DFT results

## ScIn2YO6 (P1)
SevenNet-0 (machine-learned potential) results
shear modulus (VRH average): 53.84 GPa
modulus of elasticity (Hill average): 143.6 GPa
Hill-averaged Poisson ratio: 0.334
longitudinal sound speed in the polycrystalline material: 6.235 km/s
polycrystalline transverse sound velocity: 3.114 km/s
Debye temperature from elastic wave velocities: 434.2 K

## IrLu2MgO6 (R-3)
MS-B86bl results
magnetic moment per atom: 0.10 μ_B/atom